Calculated properties

Within GGA-PBEsol, zincblende SnGe is found to have a polycrystalline P-wave velocity of 4.100 km/s, an isotropic aggregate VS of 2.353 km/s and a Debye characteristic temperature from elastic data of 254.4 K.

intermetallic CaIn3 in Pm-3m was studied in MACE-MPA-0 (machine-learned potential), where its polycrystalline P-wave velocity equals 2.997 km/s, its isotropic aggregate VS equals 1.731 km/s and its Debye characteristic temperature from elastic data equals 192.0 K.

intermetallic Co2Pt2Ni3 in C2/m was studied in r2SCAN meta-GGA, where its polycrystalline P-wave velocity equals 5.101 km/s, its isotropic aggregate VS equals 2.653 km/s and its Debye characteristic temperature from elastic data equals 384.5 K.

Rb2ZnHgF6 in Fm-3m was studied in PET-MAD-S 1.6 (machine-learned potential), where its polycrystalline P-wave velocity equals 4.184 km/s, its isotropic aggregate VS equals 2.028 km/s and its Debye characteristic temperature from elastic data equals 269.1 K.

intermetallic FePd2PtNi4 in Pmmm (cell parameters taken from FeCo2PtNi4) was studied in r2SCAN meta-GGA, where its polycrystalline P-wave velocity equals 6.094 km/s, its isotropic aggregate VS equals 3.012 km/s and its Debye characteristic temperature from elastic data equals 446.5 K.

CsCl-type ScCu was studied in PET-OMAD-S (machine-learned potential), where its polycrystalline P-wave velocity equals 5.152 km/s, its isotropic aggregate VS equals 2.734 km/s and its Debye characteristic temperature from elastic data equals 357.1 K.

Within PET-OMat-S (machine-learned potential), intermetallic HfMo2Mn in F-43m is found to have a polycrystalline P-wave velocity of 4.998 km/s, an isotropic aggregate VS of 2.460 km/s and a Debye characteristic temperature from elastic data of 329.2 K.

Within MACE-MPA-0 (machine-learned potential), intermetallic Pt7Al in Fm-3m is found to have a polycrystalline P-wave velocity of 4.288 km/s, an isotropic aggregate VS of 1.946 km/s and a Debye characteristic temperature from elastic data of 262.8 K.